Calculated properties

| Compound | System | Method | Remark | Result |
|---|---|---|---|---|
| In-Ga-Zn oxide (amorphous, 1:3:2 metal atomic ratio) | O atom (bonded to 1 In, 1 Ga and 1 Zn; 3.82 Å from the defect) at interstitial H (charge +1; as a hydroxyl; nearest metals Ga at 2.4 Å, Zn at 2.5 Å, Zn at 2.8 Å, Zn at 2.9 Å and Zn at 2.9 Å) | DFT (r2SCAN) | not checked against measurements; a learned potential made the glass; without the cell's charged background, about 0.2 eV higher per unit of positive charge; with the core hole its sign may differ | O 1s binding energy shift in the initial-state approximation, relative to the O mean in the pristine film 0.13 eV; O 1s binding energy shift in the initial-state approximation, relative to the same atom without the defect -0.06 eV |
| gaseous SiEt4 | name: tetraethylsilane | PBE0-D3(BJ)//ωB97X-D3(BJ) | not checked against measurements | vertical IP 9.24 eV; adiabatic ionization energy (AIE) 8.45 eV |